(110) LaYRuPd surface (F-43m), 7.4-Å-thick slab / DFT-PBEsol / surface formation energy: 1.17 J m⁻²